DFT results

GaAs (F-43m, No. 216), Sb substituting for As at the As core of a 30° Shockley partial, Burgers vector 1/6⟨112⟩, line along ⟨110⟩, glide plane (111), core structure: glide set, with its core atoms paired along the line, one defect per 16.0 Å of line
functional: r2SCAN
nearest-neighbor distance of Sb in bulk, q = 0: 2.59 Å
net charge on the antimony atom from Löwdin population analysis, for the bulk defect with total charge 0: 0.22 e
V<sub>rel</sub> in bulk (charge state 0): 11.3 Å³

single Sb impurity in hydrogenated a-SiC with 42% H, charge state q = +1, lowest-energy site per supercell, averaged over supercells
functional: r2SCAN
remark: this method missed its lab check; the glass is a bond-switching model
minimum interatomic distance to Sb: 1.82 Å

Ru (P6<sub>3</sub>/mmc, No. 194), Sb substituting for Ru at the basal ⟨a⟩ edge dislocation, b = 1/3⟨11-20⟩, ξ ∥ ⟨1-100⟩, gliding on (0001), periodic images of the defect 9.3 Å apart along the line
functional: PBEsol
shortest interatomic distance to Sb at the core: 2.56 Å
net charge of Sb at the dislocation core from Löwdin population analysis: 0.03 e
separation between the most favourable binding site and the centre of the dislocation core: 1.8 Å
excess Voronoi volume of the lowest-energy site, evaluated in the undecorated dislocation core: 8.9 %